## (NH4)2PtCl6 [Fm-3m]
r2SCAN+rVV10 shifted to the HSE06 gap results
photon energy at which the direct absorption coefficient reaches 10 μm⁻¹: 3.96 eV
direct-transition absorption coefficient α(589 nm): 0.00 per μm
photovoltaic efficiency limit of a 0.5 μm film from direct optical transitions: 1.4 %

## Tl4CaCd3F12 [Im-3m]
r2SCAN shifted to the HSE06 gap results
photon energy at which the direct absorption coefficient reaches 10 μm⁻¹: 5.70 eV
direct-transition absorption coefficient α(589 nm): 0.00 per μm
photovoltaic efficiency limit of a 0.5 μm film from direct optical transitions: 0.0 %

## Rb2NaMoCl6 [Fm-3m]
r2SCAN+U+rVV10 shifted to the HSE06 gap results
photon energy at which the direct absorption coefficient reaches 10 μm⁻¹: 4.62 eV
direct-transition absorption coefficient α(589 nm): 0.00 per μm
photovoltaic efficiency limit of a 0.5 μm film from direct optical transitions: 0.0 %

## Rb2NaPBr6 [Fm-3m]
r2SCAN+rVV10 shifted to the HSE06 gap results
photon energy at which the direct absorption coefficient reaches 10 μm⁻¹: 3.17 eV
direct-transition absorption coefficient α(589 nm): 0.00 per μm
photovoltaic efficiency limit of a 0.5 μm film from direct optical transitions: 3.5 %